Simulation summary

Task: estimate the r2SCAN+rVV10 result for cubic BP(110) on cubic HfO₂(110), lattice match 3.
Answer: work of separation 1.39 J/m², shortest distance across 1.42 Å and interface dipole 2.70 eV

Task: estimate the r2SCAN+rVV10 result for orthorhombic GeS(100) on tetragonal SnO₂(101), lattice match 2.
Answer: work of separation 0.804 J/m², shortest distance across 1.90 Å and interface dipole -0.974 eV

Task: estimate the r2SCAN+rVV10 result for inverse perovskite Ti₃InN(100) on rhombohedral CuAlO₂(01-12) (remark: this method failed a lab check: work of separation).
Answer: work of separation 2.03 J/m²

Task: estimate the r2SCAN+rVV10 result for orthorhombic BaB₂Se₆(001) on monoclinic Cu₂GeSe₃(010).
Answer: work of separation 0.245 J/m², shortest distance across 3.41 Å and interface dipole 0.0265 eV

Q: What does r2SCAN+rVV10 give for tetragonal TiAl₃(001) on cubic MgRh₂O₄(100) (remark: this method failed a lab check: work of separation)?
A: The work of separation is 5.64 J/m².

Q: What does r2SCAN+rVV10 give for Pm-3m NdZn(111) on Fm-3m K2O(111) (remark: this method failed a lab check: work of separation)?
A: The work of separation is 1.03 J/m².

Q: What does r2SCAN+rVV10 give for F-43m GaN(110) on P63mc PbI2(0001) [4H polytype]?
A: The work of separation is 0.258 J/m², the shortest distance across is 3.22 Å and the interface dipole is 0.374 eV.

Q: What does r2SCAN+rVV10 give for defect chalcopyrite ZnAl₂Te₄(100) on hexagonal InGaO₃(11-20)?
A: The work of separation is 0.357 J/m², the shortest distance across is 2.93 Å and the interface dipole is -0.408 eV.

Q: What does r2SCAN+rVV10 give for P63/mmc Mg(0001) on P4/mbm Nb3B2(100)?
A: The work of separation is 2.37 J/m², the shortest distance across is 2.37 Å and the contact potential is -0.142 eV.

Task: estimate the r2SCAN+rVV10 result for bcc Cr(100) on cubic LaTe(100).
Answer: work of separation 1.48 J/m², shortest distance across 2.86 Å and contact potential 1.04 eV

Task: estimate the r2SCAN+rVV10 result for face-centered cubic Rh(111) on cubic Cs₂SnCl₆(111) (remark: this method failed a lab check: work of separation).
Answer: work of separation 0.903 J/m²

Q: What does r2SCAN+rVV10 give for P6/mmm ZrB2(10-11) on I-42d AgGaTe2(110) (remark: this method failed a lab check: work of separation)?
A: The work of separation is 1.45 J/m².

Q: What does r2SCAN+rVV10 give for I41/amd Sn(110) on Pm-3n W(110), fit 2?
A: The work of separation is 3.39 J/m², the shortest distance across is 2.70 Å and the contact potential is 0.423 eV.

Q: What does r2SCAN+rVV10 give for hexagonal Cd(10-10) on orthorhombic PdSe₂(001) (remark: this method failed a lab check: work of separation)?
A: The work of separation is 0.740 J/m².

Q: What does r2SCAN+rVV10 give for Fm-3m Ag(100) on R-3m LaCuO2(01-12) (remark: this method failed a lab check: work of separation)?
A: The work of separation is 0.910 J/m².

Task: estimate the r2SCAN+rVV10 result for hexagonal PtSb(10-10) on pyrite CuS₂(100), lattice match 2.
Answer: work of separation 0.719 J/m², shortest distance across 2.59 Å and contact potential -0.607 eV

Task: estimate the r2SCAN+rVV10 result for B2 NdZn(110) on orthorhombic YBO₃(100) (remark: this method failed a lab check: work of separation).
Answer: work of separation 1.60 J/m²

Task: estimate the r2SCAN+rVV10 result for orthorhombic GdAlO₃(100) on orthorhombic Y₃TaO₇(100).
Answer: work of separation 1.81 J/m², shortest distance across 1.91 Å and interface dipole 2.01 eV

Q: What does r2SCAN+rVV10 give for Fd-3m TiW(100) [bcc (100)] on Fm-3m TiC(100)?
A: The work of separation is 4.89 J/m², the shortest distance across is 2.02 Å and the contact potential is -0.523 eV.

Q: What does r2SCAN+rVV10 give for P-6c2 BaTiSi3O9(0001) on I4/mcm TlInSe2(110)?
A: The work of separation is 0.866 J/m², the shortest distance across is 2.19 Å and the interface dipole is 1.75 eV.

Q: What does r2SCAN+rVV10 give for rhombohedral Ga₂O₃(0001) on B3 AlSb(111)B?
A: The work of separation is 1.88 J/m², the shortest distance across is 1.77 Å and the interface dipole is -0.508 eV.

Task: estimate the r2SCAN+rVV10 result for face-centered cubic Pd(111) on hexagonal GaS(0001) (remark: this method failed a lab check: work of separation).
Answer: work of separation 1.07 J/m²

Task: estimate the r2SCAN+rVV10 result for orthorhombic SrBi₂Ta₂O₉(100) on cubic perovskite KTaO₃(100).
Answer: work of separation 1.02 J/m², shortest distance across 2.13 Å and interface dipole 2.41 eV

Q: What does r2SCAN+rVV10 give for trigonal Hf₂N₂S(01-11) on rhombohedral Al₂O₃(01-12)?
A: The work of separation is 1.32 J/m², the shortest distance across is 1.91 Å and the interface dipole is 0.0491 eV.